Simulation summary

1. amorphous InGaZnO4, O atom (bonded to 1 In and 3 Zn; 3.28 Å from the defect) at an O vacancy holding one H (charge +1; as H on metal; the missing O was bonded to 3 In and 1 Zn; nearest metals Zn at 1.8 Å, In at 2.1 Å, In at 2.4 Å, In at 2.5 Å and Ga at 3.6 Å): HSE06 on r2SCAN geometries (remark: such values missed their lab check; a learned potential made the glass) ¹⁷O quadrupole coupling C_Q (eQV_zz/h) 3.40 MHz
2. amorphous In-Ga-Zn oxide (In:Ga:Zn = 1:1:4), O atom (bonded to 1 In, 1 Ga and 1 Zn; 3.71 Å from the defect) at interstitial H (charge -1; as H on metal; nearest metals Zn at 1.6 Å, Zn at 1.9 Å, Zn at 2.6 Å, Zn at 2.8 Å and Zn at 2.9 Å): LAK on r2SCAN geometries (remark: such values missed their lab check; a learned potential made the glass; usually not the lowest form at this charge; includes a lasting rearrangement of the glass) ¹⁷O quadrupole coupling C_Q (eQV_zz/h) 4.22 MHz
3. amorphous In-Ga oxide (In:Ga = 3:1), O atom (bonded to 2 In and 1 Ga; 2.96 Å from the defect) at an O vacancy holding one H (charge +1; as H on metal; the missing O was bonded to 2 In and 1 Ga; nearest metals Ga at 1.8 Å, In at 2.6 Å, In at 2.6 Å, Ga at 2.9 Å and In at 3.6 Å): HSE06 on r2SCAN geometries (remark: such values missed their lab check; a learned potential made the glass) ¹⁷O quadrupole coupling C_Q (eQV_zz/h) 3.93 MHz
4. non-crystalline In–Ga–Zn oxide with [In]:[Ga]:[Zn] = 2:1:3, O atom (bonded to 2 In, 1 Ga and 1 Zn; 3.67 Å from the defect) at interstitial H (charge -1; as H on metal; nearest metals Ga at 1.7 Å, Zn at 2.0 Å, Zn at 2.4 Å, Zn at 2.8 Å and Zn at 3.2 Å): LAK on r2SCAN geometries (remark: such values missed their lab check; a learned potential made the glass; usually not the lowest form at this charge) ¹⁷O quadrupole coupling C_Q (eQV_zz/h) 2.31 MHz
5. non-crystalline In–Ga–Zn oxide with [In]:[Ga]:[Zn] = 2:1:1, O atom (bonded to 2 In and 1 Ga; 2.63 Å from the defect) at an O vacancy holding one H (charge +1; as H on metal; the missing O was bonded to 3 In and 1 Zn; nearest metals In at 1.9 Å, In at 2.2 Å, In at 2.3 Å, Ga at 3.5 Å and Zn at 3.5 Å): LAK on r2SCAN geometries (remark: such values missed their lab check; a learned potential made the glass; includes a lasting rearrangement of the glass) ¹⁷O quadrupole coupling C_Q (eQV_zz/h) 4.75 MHz
6. non-crystalline In–Ga–Zn oxide with [In]:[Ga]:[Zn] = 1:1:2, O atom (bonded to 1 Ga and 2 Zn; 3.34 Å from the defect) at an O vacancy holding two H (charge +2; as one H on metal and a hydroxyl; the missing O was bonded to 2 In and 2 Zn; nearest metals Zn at 1.8 Å, In at 2.1 Å, In at 2.4 Å, Zn at 3.0 Å and Ga at 3.4 Å): r2SCAN (remark: such values missed their lab check; a learned potential made the glass) ¹⁷O quadrupole coupling C_Q (eQV_zz/h) 4.01 MHz, EFG asymmetry parameter η 0.50
7. amorphous oxide of In and Ga in the atomic ratio 1:2, O atom (bonded to 3 In and 1 Ga at 2.10 to 2.23 Å), quenched sample no. 1, free of defects: r2SCAN with semicore states (remark: such values missed their lab check; a learned potential made the glass) ¹⁷O quadrupole coupling C_Q (eQV_zz/h) -1.71 MHz